Computed values

Rh/AlP(001) / r²SCAN / interface energy per unit area: -0.866 J/m²
NiSi2 on InAs(001) / r²SCAN / interface energy per unit area: 0.989 J/m²
NiAs on InGaP2(110) / r²SCAN / interface energy per unit area: 0.748 J/m²
YAs on Cd2SeTe(001) / r²SCAN / interface energy per unit area: -0.286 J/m²
Eu/AlSb(110) / r²SCAN / interface energy per unit area: -2.06 J/m²
Hf5Ge3/Ge(100) / r²SCAN / interface energy per unit area: 0.561 J/m²
YSb/Ga2AsSb(001) / r²SCAN / interface energy per unit area: 0.675 J/m²
Pb/BP(110) / r²SCAN / interface energy per unit area: 1.62 J/m²
Ag/InGaP2(001) / r²SCAN / interface energy per unit area: 0.803 J/m²
Ru on Ga2AsP(001) / r²SCAN / interface energy per unit area: 1.36 J/m²
Dy on GaP(110) / r²SCAN / interface energy per unit area: -2.97 J/m²
NiSi/SiGe(110) / r²SCAN / interface energy per unit area: 1.34 J/m²
Ta/CdS(0001) / r²SCAN / interface energy per unit area: -0.320 J/m²
Os/AlSb(110) / r²SCAN / interface energy per unit area: 1.38 J/m²
ZrSi on ZnSe(110) / r²SCAN / interface energy per unit area: -0.482 J/m²
Ni2Si on AlGaAs2(110) / r²SCAN / interface energy per unit area: 1.52 J/m²
NiSi/Ge(100) / r²SCAN / interface energy per unit area: 1.28 J/m²
Cu on GaAs(110) / r²SCAN / interface energy per unit area: 1.10 J/m²
Al/AlGaAs2(110) / r²SCAN / interface energy per unit area: 0.970 J/m²
Be/CdSe(10-10) / r²SCAN / interface energy per unit area: 1.28 J/m²
PtSi/Ge(111) / r²SCAN / interface energy per unit area: 0.507 J/m²
Cr on Si(111) / r²SCAN / interface energy per unit area: 0.816 J/m²
Er3Si5 on GaP(001) / r²SCAN / interface energy per unit area: -0.0406 J/m²
Y/Ga2AsP(001) / r²SCAN / interface energy per unit area: -3.61 J/m²